We ran optB88-vdW on Sn_Al in cubic VMnFeAl (space group F-43m, cubic) (on 1 of 8 sublattice sites) and found that its DOS near E_F (about ±0.4 eV) is 0.814 states/eV per atom, its near-E_F spin polarization is -50.99 %, its total spin magnetic moment of the cell is 6.718 μ_B and its max. atomic spin moment m_s is 0.733 μ_B.